Au2SbCuIn2 (No. 115) / HSE06 / formation energy per atom -0.07 eV atom⁻¹
BaIrTe (No. 187) / RPA@r²SCAN / formation energy per atom -0.73 eV atom⁻¹
KLiZrF6 (P312) / r2SCAN / formation energy per atom -3.66 eV atom⁻¹
TiNbGaC (No. 164) / r²SCAN+rVV10 / formation energy per atom -0.77 eV atom⁻¹
Ta2PdRu5Si4 (I4/mmm) / PBEsol / formation energy per atom -0.57 eV atom⁻¹
Ba4Ir2Pt2C3N (No. 69) / SG4 / formation energy per atom -0.16 eV atom⁻¹
Sr4ZnIn (No. 123) / r2SCAN / formation energy per atom -0.26 eV atom⁻¹
Hf2Nb2CN3 (No. 25) / r2SCAN / formation energy per atom -1.38 eV atom⁻¹